Simulation summary

wurtzite GaP, (11-20) surface plane, 7.6 Å film / DFT (PBE) / EA: 3.82 eV; vs measured: GaP (cubic, F-43m): electron affinity 3.8 eV
WMo2S4Se2 (Cm, No. 8), sheet, 2 layers / PBE+D3(BJ) (remark: doubtful) / EA: 3.92 eV
Sn2SeTe (P21/m, No. 11), sheet, 1 layer / rev-vdW-DF2 / EA: 3.58 eV
BiSbSeTe2 (R3m), sheet, 2 layers / PBE+D3(BJ) (remark: doubtful) / EA: 4.99 eV
ilmenite LiNbO3, (10-11) surface plane, 17.3 Å film / HSE06@PBE / EA: 3.01 eV; vs measured: LiNbO3 (R3c): electron affinity 1.5 eV
alpha-TeO2 (P41212, No. 92), (001) surface plane, 5.6 Å film / DFT (PBEsol) / EA: 4.87 eV
AlSb (F-43m), (110) surface, 4.4 Å film / optB86b-vdW / EA: 3.86 eV; vs measured: electron affinity 3.65 eV (single crystal, (110) face, photoelectric threshold minus gap)
c-Si, (111) surface plane, 15.7 Å film, hydrogen-capped / DFT (PBE) / EA: 3.82 eV
ZrHf2S6, sheet / DFT-LDA / EA: 5.47 eV
BiSb3Te6 (Pm, No. 6), sheet, 2 layers / HSEsol / EA: 4.39 eV
zinc-blende InSb, (110) surface plane, 11.4 Å film / DFT (PBE) / EA: 3.86 eV; vs measured: electron affinity 4.59 eV (single crystal, (110) face, photoelectric threshold minus gap)
4H-Ge, (0001) surface plane, 13.3 Å film, hydrogen-capped / DFT-LDA / EA: 3.45 eV
GaAl2AsSb2 (Imm2, No. 44), (010) surface plane, 12.7 Å film / DFT (PBEsol) / EA: 4.34 eV
BiSbSTe2 (C2/m, No. 12), (010) surface plane, 8.4 Å film / DFT-LDA / EA: 4.29 eV
YScO3 (P21/m, No. 11), (010) surface plane, 7.5 Å film / DFT (PBEsol) / EA: 1.50 eV
SnSi3 (P3m1, No. 156), (11-20) surface plane, 4.1 Å film, hydrogen-capped / DFT (PBE) / EA: 2.85 eV
Cs2ZrI6 (Fm-3m), (111) surface, 6.7 Å film / HSE06@PBE / EA: 3.05 eV
LuScO2Br2 (P4mm), sheet, 2 layers / PBE+D3(BJ) (remark: doubtful) / EA: 4.50 eV
Mg2PCl (P3m1, No. 156), (11-20) surface plane, 5.9 Å film / DFT (PBE) / EA: 3.82 eV
SnSSe (P3m1), sheet, 1 layer / HSE06@PBE (remark: doubtful) / EA: 4.85 eV
Li2SiO3 (Cmc21, No. 36), (110) surface plane, 4.6 Å film / DFT (PBE) / EA: 2.46 eV
Ag4TiS4 (I-42m, No. 121), (100) surface plane, 11.8 Å film / DFT (PBEsol) / EA: 4.80 eV
Al2PAs (R3m), (11-20) surface, 13.9 Å film / DFT (PBE) / EA: 4.52 eV
vacancy-ordered double perovskite Cs2SnCl6, (111) surface plane, 6.2 Å film / revTPSS / EA: 3.59 eV
WMo3O12 (Cm, No. 8), sheet, 2 layers / rev-vdW-DF2 (remark: doubtful) / EA: 7.68 eV
InAlPAs (P3m1, No. 156), (11-20) surface plane, 6.2 Å film / HSE06@PBE / EA: 4.26 eV
TiO2 (P3221, No. 154), (10-11) surface plane, 7.8 Å film / HSE06 hybrid DFT / EA: 3.90 eV; vs measured: TiO2 (phase not stated): electron affinity 4.1 eV (from conduction band minimum versus vacuum)
Sc3Al2N5 (I4/mmm), (110) surface, 8.7 Å film / DFT (PBEsol) / EA: 2.81 eV
AlN (Fm-3m, No. 225), (001) surface plane, 10.1 Å film / PBE0@PBE / EA: 0.86 eV; vs measured: AlN (wurtzite, P63mc): electron affinity 1.9 eV (298 K)
CdI2-type PtO2, sheet, 1 layer / DFT-LDA / EA: 5.37 eV
alpha-cristobalite SiO2, (001) surface plane, 5.3 Å film / PBE+D3 / EA: 4.40 eV; vs measured: SiO2 (amorphous): electron affinity 0.9 eV (300 K, approximate)
rutile CrO2, (001) surface plane, 7.3 Å film / WC / EA: 6.23 eV